DFT results

DFT-LDA run on monoclinic Cd3 Hg1 Te6 Zn2 [Pm], Cl_Te center (next to 1 Cd and 3 Zn), 1 out of 12 finished: calculated gap between filled and empty levels = 0.000 eV
r2SCAN+D3(BJ) run on monoclinic Hf2 S5 Se1 Ti1 [Cm], sheet, 3L finished: cleavage energy = 0.39 J/m2
DFT (PBEsol) run on monoclinic Bi4 Pt2 Rh1 [C2/m] finished: lowest optical phonon at the zone centre (negative if imaginary) = 43.76 cm⁻¹
r2SCAN meta-GGA run on rhombohedral Al1 Co1 Cu6 [R-3m] (remark: without LO-TO splitting) finished: highest zone-center phonon = 307 cm-1
rev-vdW-DF2 run on rhombohedral B1 Se1 [R3m], sheet, 1-layer-thick film finished: electron affinity = 3.17 eV
HSE06 hybrid DFT run on Br6 Ca1 Pb2, neutral Vac_Pb center in a sheet, 27-atom supercell finished: ionization potential = 7.49 eV
MACE-MPA-0 (machine-learned potential) run on hexagonal Ca6 Pd1 Sb2 [P-62m], As_Sb center, 1 out of 6 finished: substitution energy = -0.12 eV
r2SCAN meta-GGA run on Zn6SeTe5 [Cm], neutral Se-on-Te antisite (site 4 of 5), 36-atom cell finished: mean outward shift of the defect site's first shell of neighbours = -0.133 Å, largest shift of a host atom = 0.139 Å
r2SCAN meta-GGA run on monoclinic Al2 O7 V2 [C2/c], (001) surface, 9.7 Å thick film finished: electron affinity = 5.04 eV
TASK run on Hf1 P2 Y1, (11-20) film, roughly 8 angstroms thick, using the ordered phase's crystallographic axes, outermost yttrium atoms replaced by lutetium finished: density of states within about 0.2 eV of the Fermi level = 0.331 states/eV per atom
vdW-DF-cx run on hexagonal Te2 W1 [P-6m2], sheet, 3L finished: cleavage energy = 0.40 J/m2
HSE06 hybrid DFT run on tetragonal Bi1 S4 Sr3 [I4/mmm], (100) surface, 6.0 Å thick film (remark: doubtful) finished: work function = 1.99 eV
DFT (PBEsol) run on monoclinic Ge3 Pt4 Si1 Ti4 [Cm], neutral Pt_Ge center (site 1 of 3), 36-atom cell, μi = μi(pure element) (remark: doubtful) finished: formation energy = 2.53 eV
r2SCAN meta-GGA run on tetragonal Cr1 Cu2 Pd9 [P4/mmm], neutral Pd_Cr center, 48-atom supercell (remark: not the ground state) finished: density of states within about 0.4 eV of the Fermi level = 1.071 states/eV per atom, spin polarisation near the Fermi level = 18.78 %, largest spin moment on one atom = 3.431 μB
HSE06 hybrid DFT run on tetragonal ordered Sr0.75Ca0.25F2 [I4/mmm], Bi_Ca center, 1 out of 4 finished: net spin moment of the cell = 1 μB, largest spin moment on one atom = 0.345 μB
HSE06 hybrid DFT run on tetragonal Fe1 Ga2 Ni5 [I4/mmm], (100) surface, 7.3 Å thick film (remark: doubtful: it includes the strain energy of another functional's geometry) finished: surface energy = 1.62 J/m2
DFT (PBEsol) run on orthorhombic La1 Mg4 Zn1 [Pmma], neutral Mg_Zn center, 24-atom supercell finished: density of states within about 0.4 eV of the Fermi level = 0.577 states/eV per atom
rMS-RPBEl run on orthorhombic Br1 Cs2 I3 Sn1 [Immm], (100) surface, 8.6 Å thick film finished: calculated band gap = 1.43 eV
HSE06 hybrid DFT run on Ta2Ru3Co3 [P-4m2], Nb substituting for Ta (next to 8 Co and 4 Ru), 1 in 8 finished: density of states within about 0.4 eV of the Fermi level = 0.621 states/eV per atom
BLYP run on tetragonal Mn1 O4 Ti1 [I-4m2] finished: magnetic moment = 0.50 μB/atom
SevenNet-l3i5 (machine-learned potential) run on orthorhombic Mg1 Sn1 Sr1 [Pnma], (001) surface, 17.5 Å thick film finished: surface energy = 0.51 J/m2
HSE06+D3 run on orthorhombic Ga2 S3 [Cmc21], sheet, 1-layer-thick film finished: ionization potential = 7.27 eV
rMS-RPBEl run on orthorhombic Hf1 Nb2 O8 Ti1 [Pmm2], neutral Vac_Nb center (site 1 of 2), 24-atom supercell finished: density of states within about 0.4 eV of the Fermi level = 0.472 states/eV per atom
r2SCAN+D3(BJ) run on tetragonal Cd1 O8 Sn7 [P4mm], Au_Sn center (site 1 of 7), 1 out of 14 (remark: doubtful: the cells may differ in a second way, such as a distortion that only some of them made, so their differences needn't come from the stated change) finished: substitution energy = 1.36 eV
r2SCAN+SOC run on Zr2Ru12Si7 [P-6], Na substituting for Zr (18-fold site), 1 in 4 finished: density of states within about 0.4 eV of the Fermi level = 0.804 states/eV per atom
r2SCAN+SOC run on tetragonal Al1 Au3 Pd4 [I4/mmm] finished: density of states within about 0.4 eV of the Fermi level = 0.299 states/eV per atom
r2SCAN meta-GGA run on monoclinic Mo7 Ti1 [P2/m], neutral Vac_Mo center (site 2 of 4), 32-atom supercell, Mo-rich conditions finished: formation energy = 3.62 eV
HSE03 run on rhombohedral Mg1 Sn4 Te5 [R-3m], (11-20) surface, 6.6 Å thick film finished: ionization potential = 4.65 eV
DFT (PBEsol) run on tetragonal O4 V1 W1 [I41md], N_O center (next to 2 V and 1 W), 4.17% N-doped finished: density of states within about 0.4 eV of the Fermi level = 0.405 states/eV per atom
HSEsol run on monoclinic Cu1 Mg1 Ni5 Sc5 [Cm] finished: density of states within about 0.4 eV of the Fermi level = 0.495 states/eV per atom
HSE06 hybrid DFT run on monoclinic Sc4 Se1 Si2 Te1 [P2/m] (remark: doubtful: it includes the strain energy of another functional's geometry) finished: energy of mixing from Sc2SiTe and Sc2SiSe in the R-3m structure = 17.03 meV/atom
SOGGA11 run on TiNiP [Pnma], Al substituting for Ni, 1 in 8 (remark: doubtful: it includes the strain energy of another functional's geometry) finished: substitution energy = 1.21 eV